Calculated properties

Within DFT (PBEsol), Cs2CaV4O12 in P4/mmm, #123 is found to have a hole mass (harmonic mean over directions) of 2.642 m_e. Within DFT-LDA, HfZr2SnO8 in C222, #21 (remark: doubtful) is found to have a hole mass (harmonic mean over directions) of 2.899 m_e. Ga6P5As in P-4m2, #115 ([100] axis strained uniaxially by -0.5%) was studied in DFT (PBEsol), where its hole mass (harmonic mean over directions) equals 0.190 m_e, its energy relative to the unstrained cell equals 0.256 meV/atom and its uniaxial stress, positive in tension equals -0.676 GPa. ScInAl2N4 in Pm (+3.6% uniaxial strain along [010]) was studied in DFT (PBE) (remark: doubtful), where its hole mass (harmonic mean over directions) equals 1.173 m_e. PbSnO3 in P4mm was studied in GLLB-SC, where its hole mass (harmonic mean over directions) equals 1.100 m_e. Within PBE+D3, ZnPb3O4 in P4mm, #99 ([100] axis strained uniaxially by +1%) is found to have a hole mass (harmonic mean over directions) of 1.988 m_e, an energy relative to the unstrained cell of 0.032 meV/atom and a uniaxial stress, positive in tension of 0.016 GPa. Within DFT (PBE), LaAgTi2O6 in P4/mmm, #123 (remark: doubtful) is found to have a hole mass (harmonic mean over directions) of 1.521 m_e. α-HGaO2 (+1.5% strain along [010], no Poisson relaxation) was studied in DFT (PBEsol), where its hole mass (harmonic mean over directions) equals 2.682 m_e, its energy relative to the unstrained cell equals 1.515 meV/atom and its uniaxial stress, positive in tension equals 4.530 GPa. Within revPBE+D3(BJ), Ge2CO2 in I-4m2, #119 (remark: doubtful) is found to have a hole mass (harmonic mean over directions) of 0.694 m_e. Within PBE+D3(BJ), ordered In0.5Ga0.5S in P-6m2, #187 is found to have a hole mass (harmonic mean over directions) of 0.350 m_e, a shear modulus (Hill average) of 18.49 GPa, a Young's modulus (Hill average) of 46.67 GPa, an elastic constant C11 of 89.09 GPa and an elastic constant C12 of 27.22 GPa. Cs2LiIrC6N6 in Fm-3m (+3.6% biaxial strain in the (001) plane) was studied in mBJ (remark: doubtful), where its hole mass (harmonic mean over directions) equals 2.551 m_e. SiO2 in Ima2, #46 ((001) biaxial strain, ε∥ = +1.6%, ε⊥ = 0) was studied in DFT (PBE) (remark: doubtful), where its hole mass (harmonic mean over directions) equals 4.856 m_e.